SiO2(101) (α-cristobalite, 4.9 single silanols/nm²), reaction O-SiHCl2* + H → O-SiHCl* + HCl (ligand's removal by a hydrogen atom; following O-H* + SiHCl3 → O-SiHCl2* + HCl; the grafted Si is bonded to one O of the surface), 1.63 nm² cell
functional: HSE06-D3(BJ)//r2SCAN+rVV10
theoretical thin-slab band gap including surface states before the reaction: 7.79 eV
vacuum-aligned highest occupied eigenvalue of the initial slab: -9.00 eV
energy of the slab's lowest unoccupied state relative to the vacuum level before reaction: -1.21 eV
theoretical HOMO–LUMO gap of the thin slab at the TS (including surface states): 2.53 eV
theoretical thin-slab Eg including surface states after reaction and desorption of any gaseous byproduct: 3.05 eV
vacuum-aligned highest occupied eigenvalue of the slab in the final state without any gas-phase product: -6.19 eV

β-Si3N4(0001) slab covered with 6.0 Cl/nm² and 6.0 NH/nm², etch step (*N)2(*NH)SiCl + HF(g) + NH3(g) → (*N)2(*NH)SiF + HCl(g) + NH3(g) (HF replacing Cl, with NH3 as the proton's relay), 1.50 nm² cell
functional: r2SCAN+rVV10
remark: one edge is a state of the slab's back; the saddle covers only a later part of the step
theoretical HOMO–LUMO gap of the thin slab at the transition state, including surface states: 4.35 eV